DFT results

crystal; system; method; effective coordination number of Sr; d_mean(Sr), bond length [angstrom]; effective coordination number of Hf; d_mean(Hf), bond length [angstrom]; effective coordination number of W; d_mean(W), bond length [angstrom]
antipolar orthorhombic (Pbca) HfO2 co-doped with 6.25 cat.% Sr and 6.25 cat.% W; zero stress, one Hf28Sr2W2O64 special quasirandom structure (SQS); r²SCAN+rVV10; 6.9; 2.386; 6.7; 2.132; 6.6; 1.983